formula; space group; system; method; result
ordered TiS0.8Se1.2; C2/m; C2/m order with 53% unlike pairs; r²SCAN+D3(BJ); cell volume per atom 21 Å³ per atom
BaNb3O8; P21/m; on the lattice of BaV3O8; PBEsol; N(E) within ~0.4 eV of E_F 0.280 states/eV per atom
InTi4N2S; P-6m2; +2.4% biaxial strain in the (11-20) plane; r²SCAN+SOC; calculated bandgap energy 0.0 eV
gallium carbide (Ga13C2); R-3m; -; PBEsol; "elastic stiffness constant C33 135.2 GPa; elastic stiffness constant C44 29.95 GPa; Voigt-Reuss-Hill Poisson ratio ν_VRH 0.312; polycrystalline longitudinal sound velocity 4.639 km/s; transverse sound velocity v_t of the polycrystalline aggregate 2.426 km/s; Debye temperature derived from elastic moduli 301.1 K"